formula & space group & system & functional & remark & result \\
\hline
Co1 In1 Rh1 Ti1 & I-4m2 & - & PET-OMat-S (machine-learned potential) & - & energy of formation -0.43 eV per atom \\
Co6 Rh1 & C2/m & (001) in-plane biaxial strain of +0.5% & PBEsol & - & volume 11.0 Å³ per atom \\
Lu1 Mg2 O6 Sb1 & C2/m & - & MACE-MPA-0 (machine-learned potential) & - & bulk modulus 158 GPa \\
Fe3 Ir1 N1 & Pm-3m & - & vdW-DF-C09 & - & net moment 1.41 μB per atom \\
Al2 Ba1 O6 Sn1 & P4/mmm & - & PBEsol & - & reflectance at 589 nm 14.88 %; refractive index at 589 nm 2.029; extinction coefficient at 589 nm 0.600; refractive index at 193 nm 2.309; extinction coefficient at 193 nm 0.851 \\
C12H24N2S2 & P-1 & at 3 GPa & LDA & - & hole mass (harmonic mean over directions) 5.321 m_e \\
Ba2 O6 S1 Zn1 & R-3m & - & PBEsol & - & energy of formation -1.98 eV per atom \\
Co1 Pd5 Pt2 & I4/mmm & ferromagnetically ordered & LDA & - & density of states within about 0.4 eV of the Fermi level 1.511 states/eV per atom; spin polarisation near the Fermi level -30.81 %; largest spin moment on one atom 2.088 μB \\
Co1 Pd5 & Cmmm & at 2.5 GPa & BLYP & - & density of states within about 0.2 eV of the Fermi level 1.441 states/eV per atom; spin polarisation near the Fermi level -57.71 %; largest spin moment on one atom 2.128 μB \\
C$_{2}$H$_{3}$P & Cmc2$_{1}$ & - & r²SCAN+D3(BJ) & doubtful: two programs disagree under rVV10 & volume 13.2 Å³ per atom \\
Al2 O6 Sn1 Zn1 & R3 & - & HSE06 & - & volume 9.7 Å³ per atom \\
ordered Mg$_{0.5}$Cd$_{0.5}$O & P4/nmm & - & PBE0-1/3 & - & calculated smallest direct gap 4.392 eV \\